| formula | space group | method | formation energy [eV/atom] |
|---|---|---|---|
| GaSc3Se3S3 | R3 | PBEsol | -1.4 |